Computed values

DFT-PBEsol gives Pd-site Ag (Ag_Pd) (site 2 of 3) in Pd12 Sr1 [Immm, No. 71] (1 of 24 replaced) (remark: doubtful: it relaxed to a cell whose proportions differ from the given one's by over 8%) an electronic density of states near the Fermi level (within about 0.4 eV) of 1.261 states/eV per atom.
PBEsol+SOC predicts that a sheet of RuInI6 [C2] (1 layer) has a maximum site-projected spin moment of 0.659 Bohr magnetons and a max. abs. orbital moment on a single atom of 0.208 Bohr magnetons.
r2SCAN+SOC predicts that a neutral Ga vacancy (site 2 of 3) in InGa5Sb6 [R3] (24-atom cell, from the pure elements) (remark: doubtful: it includes the strain energy of another functional's geometry) has a defect formation energy of 2.26 eV.
DFT-r2SCAN predicts that Si-site Fe (Fe_Si) in silica (SiO2) [P6_322, No. 182] (1 of 12 replaced) has a computed width of the largest electronic gap close to EF of 2.413 eV and a computed energy gap between occupied and unoccupied states of 0.000 eV. In experiments on undoped SiO2 (phase not stated), the band gap is 9.0 eV (indirect).
DFT-HSE06 gives Se-site S (S_Se) (next to 1 Li and 3 Zn) in Li1 Se2 Tl1 Zn1 [P3m1, No. 156] (1 of 12 replaced) a computed width of the largest electronic gap close to EF of 1.448 eV and a computed energy gap between occupied and unoccupied states of 1.448 eV.
DFT-PBEsol predicts that Co4 Fe4 Ni1 Pt1 (010) [Amm2, No. 38] (thickness t = 3.6 Å) has a net magnetization of 2.01 μ_B/atom.
PET-OMat-S+D3(BJ) (machine-learned potential) gives Br2 Cl4 Rb2 Ti1 [I4/mmm, No. 139] a G_VRH of 7.27 GPa, a polycrystalline Young's modulus (Hill) of 18.74 GPa, a max. Γ phonon freq. (computed cell) of 324.8 1/cm, a formation energy referenced to the Fm-3m phases of Rb2TiBr6 and Rb2TiCl6 of 2.499 meV/atom, a Poisson's ratio from the Hill-averaged bulk and shear moduli of 0.289 and a speed of sound (longitudinal, polycrystalline) of 2.718 km/s.
DFT-HSE06 predicts that a neutral N-site vacancy (V_N) (next to 5 Ta) in Mo1 N3 Ta2 [Pmc2_1, No. 26] (24-site supercell, all Δμ = 0 relative to the elemental phases) (remark: doubtful: it includes the strain energy of another functional's geometry) has a defect formation energy of 3.34 eV.
DFT-PBEsol predicts that a (110) film of In1 Pt1 Zn1 Zr1 (thickness ~9 Å, Al replacing the outermost In atoms) has a ⟨dNN⟩ of 2.649 Å, a z_max − z_min of the atomic positions of 7.953 Å and a distance from a substituted site to the nearest host atom in the film of 2.624 Å.
SevenNet-0 (machine-learned potential) predicts that Ga6 Ni5 [Immm, No. 71] has an E_f of -0.39 eV per atom.
DFT-HSE06 predicts that Br4 I2 Rb2 Ti1 (001) [C2/m, No. 12] (thickness t = 12.4 Å) has an ionisation energy of 6.53 eV.
vdW-DF2 predicts that Ir1 Rh1 Ta1 (10-10) [P6_3/mmc, No. 194] (thickness t = 11.4 Å) has an electronic density of states near the Fermi level (within about 0.2 eV) of 0.728 states/eV per atom.
DFT (LDA) gives Cs2 Sn1 Te4 Zn1 (100) [I-42m, No. 121] (thickness t = 18.0 Å) an ionisation energy of 5.33 eV.
DFT-HSE06 predicts that Al1 B1 In2 Sb4 (010) [Cm, No. 8] (thickness t = 6.4 Å) (remark: doubtful) has a computed band-gap energy of 0.21 eV.
HISS predicts that C2 Hf1 N2 Ti2 Zr1 [C2/m, No. 12] (remark: doubtful: it includes the strain energy of another functional's geometry) has a formation energy referenced to the R-3m phases of HfTi3C2N2 and HfZr3C2N2 of 48.45 meV/atom.
DFT-r2SCAN predicts that Ag1 Cu2 Ni1 [R-3m, No. 166] has an E_f of 0.16 eV per atom.